Calculations on double perovskite Ca2InSbO6 with r²SCAN yield an elastic modulus c46 of -1.7 GPa.